Simulation summary

Q: What does r²SCAN+rVV10, against HSE06's band edges give for Si replacing P (SiP) in AlGaZnGeP$_4$ in I$\bar{4}$?
A: The acceptor level above the VBM is 0.51 eV and the ionisation energy of the defect's deepest level with respect to the closer band edge is 0.51 eV.

Q: What does r2SCAN meta-GGA give for Ta$_2$Sc$_6$C$_7$ in Fm$\bar{3}$m?
A: The mean atomic volume is 12.8 Å³ per atom.